DFT results

Crystal & Space group & Functional & Result \\
\hline
LaNaOS & P4/nmm, No. 129 & optB88-vdW & average volume per atom 20.0 A^3/atom \\
CdY2O4 & Cmcm & DFT (PBEsol) & E_form -2.78 eV per atom \\
Lu2Rh3Ge & R-3m & DFT (PBEsol) & intrinsic resistivity at 300 K 28.5 uOhm cm \\
Ti3Ag5 & Amm2 & PBEsol+SOC & magnetic moment per atom 0.31 μ_B/atom \\